Computed values

Crystal & Symmetry & Theory & Remark & Magnetic moment [μB/atom] \\
\hline
Mo5Cr2LuO12 & R3, #146 & r²SCAN+U & the magnetic order is undecided & 0.15 \\
Sn2BaAsN & P3m1, #156 & r2SCAN & - & 0.00 \\
Ru2TiO6 & Pnnm, #58 & r²SCAN+U & - & 0.00 \\
Ge2S4F & C2221, #20 & r²SCAN+rVV10 & - & 0.00 \\
MoLa3O6 & P21/c, #14 & r2SCAN & - & 0.00 \\
CuFeC & P-1, #2 & r2SCAN & the magnetic order is undecided & 0.90 \\
WSbO5 & P21/c & r²SCAN+rVV10 & - & 0.00 \\
SnFe5Zr2B2 & P4/mbm, #127 & r2SCAN & - & 0.00 \\
Zn2Y2Se5 & C2/m, #12 & r²SCAN+rVV10 & - & 0.00 \\
PrCd3O5 & Cmcm & r2SCAN & 4f moments left out; the magnetic order is undecided & 0.11 \\
Mn3CoNi2 & C2/m & r2SCAN & - & 0.97 \\
BeLiP & P63/mmc, #194 & r2SCAN & - & 0.00 \\
Nb7Ge & Pm-3 & r2SCAN & - & 0.00 \\
SrCO3 (strontium carbonate) & P-62m, #189 & r2SCAN & - & 0.00 \\
Fe3MnTiZr & R3m, #160 & r2SCAN & - & 1.16 \\
NbTa2LaN6 & I4/mmm, #139 & r2SCAN & - & 0.00 \\